DFT results

## N DB with three Ga back bonds near the Al2SiO5/(0001) GaN interface, 1.1 Å into the GaN from interface 2, the N face, (000-1), of GaN against Al2SiO5, total charge 0, reaction: among the atoms of N• + H2, a step that breaks N-H and forms N-H
HISS + transition-state theory with a kT/h prefactor results
remark: one path at one site in one model; a more direct path may be much lower; the dangling bond's spin starts on another atom; not checked against measurements
log₁₀ of the forward reaction rate (s⁻¹) including zero-point energy at 125 °C: 4.3
log₁₀ of the forward reaction rate (s⁻¹) including zero-point energy at 400 °C: 8.1
log10(k_reverse [s⁻¹]) at 125 °C, incl. ZPE: 4.3
log10(k_reverse [s⁻¹]) at 400 °C, incl. ZPE: 8.1

## the aqueous conversion of [AlF4(H2O)2]⁻ (octahedral, singlet) to [AlF4]⁻ (tetrahedral, singlet), balanced by liquid water
r²SCAN-D4/SMD//B3LYP-D4 with no outer waters results
remark: not checked against measurements
ΔG° at 25 °C: -29.4 kJ/mol

## monoclinic HfO2 (space group P21/c, No. 14), carbon interstitial defect (C_i), in the lowest form on its migration path
HSE results
remark: a rival form or path lies close; not checked against measurements
relaxation volume for q = -2, EF at the VBM: 10.4 Å³
relaxation volume in charge state -2 with the Fermi level at the conduction band minimum: 10.3 Å³

## exposed (001) plane of monoclinic ZrO2 (P21/c), bare, lowest termination found
r²SCAN+rVV10 results
remark: not checked against measurements
surface energy: 1.76 J/m²

## amorphous In2O3, O atom (bonded to 3 In; 3.81 Å from the defect) (the higher in coupling of 2 such) at interstitial H (charge -1; as a hydroxyl; nearest metals In at 2.6 Å, In at 2.7 Å, In at 2.8 Å, In at 2.8 Å and In at 3.1 Å)
LAK on r²SCAN geometries results
remark: such values missed their lab check; a learned potential made the glass; it may ionize in a larger cell; metals trap two of the electrons, and in HSE06 such forms are almost never as stable as charge +1; includes a lasting rearrangement of the glass
nuclear quadrupole coupling constant C_Q of ¹⁷O: 4.34 MHz

## melt-quenched amorphous InGaZnO4 (quench rate 3 K/ps), O atom (bonded to 1 In, 1 Ga and 1 Zn at 1.85 to 2.09 Å), defect-free, quenched sample 1
HSE06 on r²SCAN geometries results
remark: such values missed their lab check; a learned potential made the glass
nuclear quadrupole coupling constant C_Q of ¹⁷O: 5.51 MHz

## amorphous phase of In-Ga-Zn-O with 4:1:1 cation stoichiometry, O atom (bonded to 2 In and 1 Ga; 2.84 Å from the defect) at interstitial H (charge -1; as a hydroxyl; nearest metals In at 2.4 Å, Zn at 2.6 Å, In at 2.8 Å, In at 2.8 Å and In at 3.1 Å)
r²SCAN results
remark: not checked against measurements; a learned potential made the glass; metals trap two of the electrons, and in HSE06 such forms are almost never as stable as charge +1; includes a lasting rearrangement of the glass; without the cell's charged background, about 0.2 eV higher per unit of positive charge; with the core hole its sign may differ
O 1s XPS binding energy shift (initial-state approximation) referenced to the mean of all O sites in the defect-free film: -0.23 eV
O 1s BE shift (initial state only, same atom, defective minus pristine): 0.02 eV

## Cl-terminated Si(001)-(2×1), reaction SiCl2(g) + Cl* → SiCl3* (insertion in a surface bond) at a surface Ge atom next to Ge, 2.36 nm² cell
r²SCAN+rVV10 results
ZPE contribution to the surface reaction barrier Ea, referenced to the adsorbed reactant: 0.01 eV
ZPE contribution to the saddle-point energy relative to the separated reactants: 0.02 eV
zero-point energy correction to the adsorption energy before reaction: 0.02 eV
ZPE(product) − ZPE(separated reactants): 0.07 eV